Simulation summary

HSE06 gives RbYMo2O8 (Pbcn, no. 60) a calculated Eg^dir of 5.06 eV. r2SCAN predicts that BaSn2P2 (R-3m, no. 166) has a calculated Eg^dir of 0.11 eV.